Calculated properties

[GGA-PBEsol] Zr6C2N (P-31m, trigonal), Hf incorporated on the Zr sublattice (HfZr), 1 of 18 replaced: electronic density of states near the Fermi level (within about 0.4 eV) = 0.832 states/eV per atom
[r²SCAN] rock-salt chromium mononitride (Fm-3m, cubic), (001) slab, film 6.1 angstroms in thickness (remark: not the ground state; doubtful): work function Φ = 3.89 eV
[optPBE-vdW] TaOCl2Br (C2/m, monoclinic), Se incorporated on the Cl sublattice (SeCl) (2-fold site), 1 of 12 replaced: substitutional energy = 2.50 eV
[optB88-vdW] CaSn2S5 (Pmmn, orthorhombic), 2D slab, 3 layers thick: effective mass of electrons = 0.28 m0
[LDA] Pt3Ni5GeSi3 (Pm, monoclinic), neutral Ge-on-Si antisite defect (GeSi) (next to 6 Ni and 3 Pt), 24-atom simulation cell: electronic density of states near the Fermi level (within about 0.4 eV) = 0.254 states/eV per atom
[r²SCAN] HfPTe (Immm), (010) surface, 11.1 Å film: work function Φ = 4.95 eV
[HSE06] Sr2Zr3O8 (C2/m, monoclinic), (110) slab, film 11.2 angstroms in thickness: calculated Eg (direct) = 5.344 eV
[LDA] Cu6As2PS7 (Pm), far pair: electronic density of states near the Fermi level (within about 0.4 eV) = 0.320 states/eV per atom
[r2SCAN+SOC] Y3PdAg2 (P4/mmm, tetragonal), (110) slab, film 10.0 angstroms in thickness: surface energy per unit area = 1.07 J/m^2
[r2SCAN+D3(BJ)] chalcopyrite AgAlS2 (I-42d), Ta substituting for Ag, 1 in 10 (remark: doubtful: it includes the strain energy of another functional's geometry): substitutional energy = 3.38 eV
[HSE06] MgHg2ZnTe4 (Cm): calculated band-gap energy = 0.82 eV
[PBEsol+D3(BJ)] In4Ga3As7 (P1, triclinic), neutral In vacancy (VIn) (site 4 of 4), vs. pure elements, 28 atoms/cell (remark: doubtful: it includes the strain energy of another functional's geometry): defect formation energy = 3.35 eV